{"compound": "single Ru adatom on Ru(0001), with a full layer of H in fcc hollows", "method": "r2SCAN+rVV10", "remark": "it has partly or wholly broken a bond of the surface; functionals disagree on its spin", "closest H separation at the diffusion saddle point (lowest-barrier hop) [angstrom]": 1.59, "transition-state height above the clean surface's topmost atom, for the lowest-barrier hop [angstrom]": 1.05, "Bader charge at the transition state of the lowest-barrier hop [e]": 0.29, "magnitude of the adatom's Hirshfeld spin moment at the transition state of the lowest-barrier hop [μB]": 1.95}
{"compound": "single Ru atom adsorbed on TiN(111) with a monolayer of NH in the positions the next N layer would occupy", "method": "r2SCAN+rVV10", "remark": "an idealized termination", "closest H separation at the diffusion saddle point (lowest-barrier hop) [angstrom]": 1.61, "transition-state height above the clean surface's topmost atom, for the lowest-barrier hop [angstrom]": 0.27, "Bader charge at the transition state of the lowest-barrier hop [e]": 0.69, "magnitude of the adatom's Hirshfeld spin moment at the transition state of the lowest-barrier hop [μB]": 0.21}